| crystal | space group | system | method | remark | (V − V0)/V0 [%] |
|---|---|---|---|---|---|
| hexagonal WN | P6̄m2 | under 16 GPa | PBE | - | -3.852 |
| TiTa2NbN4 | R3m | at 2 GPa | r²SCAN | - | -0.586 |
| Sr₂GeMnO₆ | P3̄m1 | under 1.5 GPa | PBEsol | not the ground state | -1.554 |
| Cu₂CdSnO₄ | P3̄m1 | under 16 GPa | PBEsol | - | -12.03 |
| HfTiV₄H₈ | I4̄ | under 16 GPa | r²SCAN | - | -7.455 |
| BaCaTiNbO₆ | P4mm | under 5 GPa | PBE | - | -2.828 |
| ordered Sn₀.₅Si₀.₅O₂ | R3̄m | under 2 GPa | r²SCAN | - | -1.661 |
| MgIr₆Ga₆ | P6/mmm | under 8 GPa | PBEsol | - | -3.683 |
| wurtzite BP | - | under 2.5 GPa | LDA | - | -1.367 |
| wurtzite BeS | - | under 5 GPa | PBE | - | -4.767 |
| ordered Hf₀.₅Zr₀.₅O₂ | P4/mmm | under 8 GPa | PBE | - | -3.026 |
| GeBiGaSe₄ | I4̄m2 | under 2 GPa | PBE | - | -3.737 |
| KAgBrI | R3m | at 0.5 GPa | PBE | - | -2.528 |
| 3R-InSe | - | under 3 GPa | PBE+D3(BJ) | - | -8.008 |
| MgLaLuO₄ | I4mm | under 6 GPa | PBEsol | - | -3.580 |
| Ta₂CrN₃ | P6̄2m | under 6 GPa | PBEsol | - | -1.785 |
| SnSi₄C₃Ge₂ | R3m | under 6 GPa | LDA | - | -4.247 |
| Al₆PAs₃Sb₂ | P3m1 | under 6 GPa | PBE | - | -7.901 |
| In5AlP6 | P-4m2 | at 1.5 GPa | PBEsol | - | -2.027 |
| K₂MgCrF₆ | I4/mmm | under 2.5 GPa | PBE | - | -4.218 |
| TaCrAlC | P-3m1 | at 20 GPa | r²SCAN | - | -7.867 |
| NaInGeS₄ | P6₃ | under 4 GPa | PBE | - | -13.46 |
| rhombohedral boron subnitride B₁₃N₂ | - | under 4 GPa | r²SCAN | - | -1.550 |
| LiFeS₂O₈ | C2/m | under 2 GPa | PBEsol | doubtful | -6.484 |